bare W(110) against amorphous Si3N4 having 4.3 NH2 and 4.3 NH sites per nm², initial uptake of Mo(CO)6 after the inhibitor 1-hexyne (100 Pa; a full layer wherever it stays), precursor at 10 Pa by transition-state theory on rev-vdW-DF2//r2SCAN+rVV10 (no better than guessing on published processes) (remark: this method missed its lab check on sticking probabilities; first steps on ideal surfaces, not a film's selectivity; one patch of a glass that a learned potential made; the slab has a lower form; this approach missed its lab check on selectivity; uptake on W(110) is rough) -> lg of the substrate-to-substrate uptake rate ratio, W(110) divided by Si3N4, T = 150 °C -46.8, lg of the substrate-to-substrate uptake rate ratio, W(110) divided by Si3N4, T = 250 °C -38.3, lg of the substrate-to-substrate uptake rate ratio, W(110) divided by Si3N4, T = 350 °C -32.5